Computed values

| Compound | Space group | Theory | Result |
|---|---|---|---|
| KSnP | P63mc | r2SCAN+rVV10 | computed minimum direct energy gap 1.27 eV |
| rhombohedral palladium titanium fluoride (PdTiF6) | R-3, No. 148 | HSE06 hybrid DFT | computed minimum direct energy gap 4.11 eV |
| LiBiS2 | R-3m | HSE06+D3 | computed minimum direct energy gap 1.88 eV; mass density 5.83 g/cm^3; formation energy with respect to competing phases -5 meV atom⁻¹ |
| rhombohedral lead cadmium selenide (PbCdSe2) | R-3m, No. 166 | HSE06 hybrid DFT | computed minimum direct energy gap 1.30 eV |